Simulation summary

When an atomically thin sheet of SnZrSe4 (No. 10) (number of layers: 1) is calculated with GGA-PBE, the computed band gap is 0.00 eV.